A 2D sheet of SnTeS4 (P2/m, no. 10) (4 layers) was studied in HSE06+D3, where its ionization energy equals 6.28 eV.

Within hybrid DFT (HSE06), the (100) facet of Sr2NiH5 (I4mm, no. 107) (10.3 Å film) is found to have a DOS within ~0.2 eV of E_F of 0.310 states/eV per atom.